When a neutral Ta-on-Ti antisite in TiAlTa2C4 (P2/m) (32-atom cell, from the pure elements) is calculated with hybrid DFT (HSE06) (remark: doubtful: it includes the strain energy of another functional's geometry), the E_form is 0.60 eV. We ran rVV10 on the point defect Se_P (q = 0) in AlPSe3 (C2/m) (30-atom cell, from the pure elements) and found that its E_form is 0.74 eV. When a neutral Be vacancy (site 2 of 3) in Be12Pd (I4/mmm) (52-atom cell, Be-rich) is calculated with DFT (PBEsol), the E_form is 0.40 eV. We ran rev-vdW-DF2 on a neutral As vacancy in Ti6AuAs2 (P31m) (27-atom cell, from the pure elements) (remark: doubtful: it includes the strain energy of another functional's geometry) and found that its E_form is 4.35 eV. When the point defect V_Sb (q = 0) in InAu2Sb (Pm) (32-atom cell, from the pure elements) is calculated with DFT (r2SCAN), the E_form is 0.79 eV. When the point defect V_Mo (q = 0) (14-fold site) in TaMo (P4/nmm) (32-atom cell, Ta-rich) is calculated with DFT (r2SCAN), the E_form is 3.73 eV. We ran r2SCAN+SOC on the point defect V_Pt (q = 0) (site 3 of 3) in Y2Pt4NiAl3 (P-4m2) (30-atom cell, from the pure elements) and found that its E_form is 2.76 eV. We ran AM05 on the point defect V_Cu (q = 0) in ScCu2Al3 (P6/mmm) (36-atom cell, from the pure elements) (remark: doubtful: it includes the strain energy of another functional's geometry) and found that its E_form is 0.87 eV. We ran hybrid DFT (HSE06) on the point defect V_Zn (q = 0) in LiZn2GaO4 (I-42m) (32-atom cell, from the pure elements) (remark: doubtful: it includes the strain energy of another functional's geometry) and found that its E_form is 6.66 eV. When the point defect V_Pt (q = 0) (5-fold site) in Ca2TaPt3Ge4 (P-4m2) (30-atom cell, from the pure elements) is calculated with PET-MAD-S 1.6 (machine-learned potential), the E_form is 1.77 eV. When the point defect V_O (q = 0) in Cs5AgO2Te (P4/mmm) (36-atom cell, from the pure elements) is calculated with DFT (r2SCAN), the E_form is 3.50 eV. When the point defect Zn_Al (q = 0) in Y2ZnAl (Amm2) (24-atom cell, from the pure elements) is calculated with DFT (LDA) (remark: doubtful: it includes the strain energy of another functional's geometry), the E_form is 0.31 eV. When a neutral Zn vacancy (4-fold site) in BaZn3Ga (I4mm) (25-atom cell, from the pure elements) is calculated with PET-MAD-S 1.6 (machine-learned potential), the E_form is 0.70 eV. We ran DFT (r2SCAN) on the point defect Ta_Ru (q = 0) in TaRu2Rh (P4/mmm) (32-atom cell, from the pure elements) and found that its E_form is -0.09 eV. When the point defect V_Zn (q = 0) in Mg6ZnAl (P-6m2) (48-atom cell, from the pure elements) is calculated with MACE-MPA-0 (machine-learned potential), the E_form is 0.93 eV. When the point defect V_Pd (q = 0) (11-fold site) in PtPd5As (P4/mmm) (28-atom cell, from the pure elements) is calculated with r2SCAN+SOC (remark: doubtful: it includes the strain energy of another functional's geometry), the E_form is 1.12 eV. We ran MACE-MPA-0 (machine-learned potential) on the point defect N_i (q = 0) in Al5N4P (I-4m2) (50-atom cell, from the pure elements) and found that its E_form is -0.15 eV. We ran DFT (r2SCAN) on the point defect V_Co (q = 0) (14-fold site) in FeCo4Ga3 (P4/mmm) (32-atom cell, from the pure elements) (remark: doubtful) and found that its E_form is 0.94 eV. When a neutral Zn-on-Cd antisite in CdZn2SeTe2 (I-4m2) (30-atom cell, from the pure elements) is calculated with WC (remark: doubtful: it includes the strain energy of another functional's geometry), the E_form is 0.01 eV. We ran optPBE-vdW on a neutral Mn-on-Te antisite in MnNiSTe (R3m) (28-atom cell, from the pure elements) (remark: doubtful: it includes the strain energy of another functional's geometry) and found that its E_form is 1.61 eV. We ran DFT (r2SCAN) on a neutral Zr-on-Hf antisite (site 3 of 3) in Hf3ZrO8 (Pm) (48-atom cell, from the pure elements) (remark: doubtful) and found that its E_form is 0.08 eV. When the point defect P_i (q = 0) in ordered In0.75Ga0.25P (Pmm2) (32-atom cell, from the pure elements) is calculated with DFT (r2SCAN), the E_form is 2.95 eV. We ran hybrid DFT (HSE06) on the point defect V_Ti (q = 0) (site 1 of 2) in Ti3Ta3Ge4 (C2) (30-atom cell, from the pure elements) (remark: doubtful: it includes the strain energy of another functional's geometry) and found that its E_form is 3.39 eV. We ran hybrid DFT (HSE06) on the point defect V_Al (q = 0) in Rh7Al (Fm-3m) (32-atom cell, Al-rich) (remark: doubtful: it includes the strain energy of another functional's geometry) and found that its E_form is 4.54 eV. We ran r2SCAN+SOC on the point defect V_S (q = 0) in LaYS2 (R-3m) (28-atom cell, from the pure elements) and found that its E_form is 4.98 eV. When the point defect V_In (q = 0) (site 4 of 6) in PdNi3In6 (P3m1) (30-atom cell, from the pure elements) is calculated with DFT (PBEsol) (remark: doubtful), the E_form is 1.48 eV. We ran DFT (r2SCAN) on the point defect V_Ti (q = 0) (site 3 of 3) in TaTi5C4Si2 (P-3m1) (48-atom cell, from the pure elements) and found that its E_form is 7.82 eV. We ran DFT (PBEsol) on the point defect Co_i (q = 0) in Ba2LaRuO6 (R-3) (30-atom cell, from the pure elements) (remark: not the ground state) and found that its E_form is 2.24 eV. When the point defect V_Fe (q = 0) in RuFeP4 (P2/m) (24-atom cell, from the pure elements) is calculated with DFT (PBEsol), the E_form is 4.05 eV. We ran DFT (PBEsol) on the point defect I_Cl (q = 0) in Cs2PdI2Cl4 (I4/mmm) (36-atom cell, from the pure elements) and found that its E_form is 0.62 eV. When the point defect V_Ge (q = 0) in NaInGe (F-43m) (24-atom cell, from the pure elements) is calculated with MACE-MPA-0 (machine-learned potential), the E_form is 0.39 eV. We ran DFT (PBEsol) on the point defect V_Cu (q = 0) in ScCuIn (P63/mmc) (36-atom cell, from the pure elements) and found that its E_form is 1.06 eV.